{"compound": "HfCu4Zn4(100)", "space_group": "I4/mmm, #139", "system": "thickness t = 8.4 Å", "method": "N12", "remark": "doubtful: it includes the strain energy of another functional's geometry", "surface energy γ [J/m2]": 1.53}
{"compound": "Ru2PtCuAl2(010)", "space_group": "Cmmm, #65", "system": "thickness t = 12.6 Å", "method": "BLYP", "DOS near E_F (about ±0.2 eV) [states/eV per atom]": 0.991}
{"compound": "MgLa14Bi", "space_group": "P4/mmm, #123", "method": "DFT-HSE06", "DOS near E_F (about ±0.4 eV) [states/eV per atom]": 1.112}
{"compound": "BaTiF6(11-20)", "space_group": "R-3m, #166", "system": "thickness t = 11.1 Å", "method": "DFT-PBEsol", "ionization potential [eV]": 9.03}
{"compound": "NaH3O2", "space_group": "Pbca, #61", "system": "neutral vacancy on the H sublattice (site 3 of 3), 48-atom supercell, elemental reference states", "method": "r²SCAN+D3(BJ)", "energy of formation [eV]": 2.99}
{"compound": "ordered Hg0.4Zn0.5Cd0.1S0.6Te0.4", "space_group": "Cm, #8", "method": "Stillinger-Weber (force field)", "atomic volume [Å³ per atom]": 25.5}
{"compound": "Mn5Rh(10-10)", "space_group": "P-62m, #189", "system": "thickness t = 11.3 Å", "method": "SevenNet-0 (machine-learned potential)", "surface energy γ [J/m2]": 2.32}
{"compound": "K3InP2", "space_group": "C2/c, #15", "system": "S substitutional on P, sublattice concentration 1/8", "method": "DFT-r2SCAN", "lattice parameter along the a axis [Å]": 10.36, "cell parameter along the b axis [Å]": 14.58, "lattice constant c [Å]": 6.835, "average bond length at the dopant site (2 nearest neighbors) [Å]": 2.777, "relative change in mean atomic volume [%]": 2.134}
{"compound": "GaB2As2Sb", "space_group": "Cm, #8", "method": "DFT-PBEsol", "DOS near E_F (about ±0.4 eV) [states/eV per atom]": 0.197}
{"compound": "CoPt(110)", "space_group": "I41/amd, #141", "system": "thickness t = 9.2 Å", "method": "MS-PBEl", "remark": "doubtful: it includes the strain energy of another functional's geometry", "surface energy γ [J/m2]": 2.02}
{"compound": "ordered Sn0.5Si2.5Ge2C", "space_group": "P3m1, #156", "method": "r²SCAN+SOC", "DOS near E_F (about ±0.4 eV) [states/eV per atom]": 0.070}
{"compound": "CaZnIn4", "space_group": "Cmcm", "system": "(110) surface, 4.3 Å film", "method": "DFT-r2SCAN", "surface energy γ [J/m2]": 0.61}
{"compound": "In6GaP7", "space_group": "P1, #1", "method": "DFT (LDA)", "calculated largest E_g near the Fermi energy [eV]": 0.452, "calculated highest occupied to lowest unoccupied eigenvalue gap [eV]": 0.452}
{"compound": "Cu8Ge", "space_group": "I4/mmm, #139", "method": "DFT-PBEsol", "lowest zone-center optical phonon frequency (negative if imaginary) [cm-1]": 130.9}
{"compound": "Pd7Au", "space_group": "Fm-3m", "system": "Co substituting for Pd (next to 2 Au and 10 Pd), 14.3% Co", "method": "r²SCAN-L", "DOS near E_F (about ±0.4 eV) [states/eV per atom]": 1.088, "maximum local spin moment [μ_B]": 2.249}
{"compound": "InMnF3", "space_group": "P-1, #2", "system": "Bi substitutional on Mn, sublattice concentration 1/6", "method": "DFT (LDA)", "remark": "not the ground state", "M_tot per cell [μ_B]": 24.09, "maximum local spin moment [μ_B]": 4.843}